First-principles data

We ran r²SCAN+rVV10 on Cs2NbI2Br4 [I4/mmm] and found that its computed smallest direct band-gap energy Eg,dir is 0.19 eV and its computed Eg (with SOC) is 0.12 eV.